r2SCAN+D3(BJ) run on InGaAl2N4 in I-4, neutral In-on-Ga antisite, 40-atom cell, from the pure elements finished: E_f = 1.22 eV
PBEsol run on BaInBO3F2 in P-62c, no. 190, V(Ba)⁰, 48-atom supercell, elemental reference states finished: E_f = 10.95 eV
PBE run on WTe2 (tungsten ditelluride), Te(W)⁰ in a sheet, 36 atoms per supercell finished: CBM depth below vacuum = 4.36 eV
LDA run on (11-20) GaAlN2 surface in P3m1, no. 156, 4.8 Å slab finished: IP = 5.67 eV
AM05 run on KSrVO4 (potassium strontium vanadate) in Pnma, no. 62, Y(Sr), substituted fraction x = 1/4 (remark: doubtful: it includes the strain energy of another functional's geometry) finished: energy of substitution = 0.58 eV
SevenNet-0 (machine-learned potential) run on (110) rutile hafnium oxide surface in P42/mnm, no. 136, 10.1 Å slab finished: specific surface energy = 1.11 J m-2
SevenNet-0 (machine-learned potential) run on (010) Ti2SO surface in Imm2, no. 44, 6.1 Å slab finished: specific surface energy = 1.01 J m-2
PBE+D3(BJ) run on 1T-tantalum disulfide finished: cell length a = 3.329 angstrom, unit-cell edge length c = 5.795 angstrom, calculated density = 7.317 g/cc, average distance from each atom to its closest neighbor = 2.466 angstrom, mean interatomic distance between sulfur and its 3 nearest neighbouring atoms = 2.466 angstrom [experimental value: a = 3.346, c = 5.859 Å (1T), density = 7.16 g/cm³ (1s, x-ray)]